- IrRhMg$_{4}$La$_{2}$ (Amm2, orthorhombic), (100) slab, outermost layer half a plane of Mg, subsurface Mg and LaIr: DFT (r2SCAN) work function 3.27 eV
- LaAgAs2 (Pbcm), (100) surface, ending in LaAs over Ag: DFT (r2SCAN) work function 3.65 eV